compound  space group  method  result
Ba3Rh(BO3)3  R-3  r2SCAN  r2SCAN gap without the coupling 2.23 eV
CsLiPaSe3  Cmcm  r2SCAN+rVV10  magnetic moment 0.00 μB/atom
intermetallic Y5Mg4Zr  #123  r2SCAN  bulk modulus 46 GPa
cesium potassium thorium selenide (Cs3KTh2Se6)  #12  r2SCAN+rVV10  mean Bader basin volume (Cs) 39.5 Å³; mean Bader basin volume (K) 21.6 Å³; mean Bader basin volume (Th) 22.9 Å³; mean Bader basin volume (Se) 41.1 Å³